DFT results

[r²SCAN+D3(BJ)] 2H-S2W in No. 194, strained +3.6% in shear between [1-100] and [0001]: energy relative to the unstrained structure = 1.184 meV per atom, shear stress = 0.558 GPa
[HSE06+D3] Kr in P63/mmc, +1% uniaxial strain along [1-100]: atomic volume = 56.0 Å³/atom
[DFT (PBEsol)] CsF5FrMn in No. 47: computed energy gap = 1.15 eV
[HSE06+D3] C10H9N3 in No. 2, under 1.5 GPa: computed energy gap = 3.48 eV
[DFT-LDA] Ge2Ir in No. 12: density of states within about 0.2 eV of the Fermi energy = 0.327 states/eV per atom
[r²SCAN+rVV10] CHf4P in No. 109: atomic volume = 18.5 Å³/atom
[r2SCAN meta-GGA] BrIRb in No. 8: computed lowest direct bandgap = 1.830 eV
[BEEF-vdW] CuGeF4 in C2/c, at 3 GPa: highest spin moment of any atom = 0.694 μ_B
[rVV10] S2Se2SnTi in No. 8: density of states within about 0.2 eV of the Fermi energy = 0.238 states/eV per atom, G_VRH = 15.74 GPa, polycrystalline Young's modulus (Hill) = 40.71 GPa, νH = 0.294
[MACE-MPA-0 (machine-learned potential)] TmInTe2 in R-3m: bulk modulus B0 = 27 GPa
[r2SCAN meta-GGA] CuNbS3 in No. 12: atomic volume = 20.6 Å³/atom
[EAM (force field)] B2 AlPd, +0.8% (001) biaxial strain: energy relative to the unstrained structure = -1.738 meV per atom, half-trace of the in-plane stress tensor (compression negative) = -2.346 GPa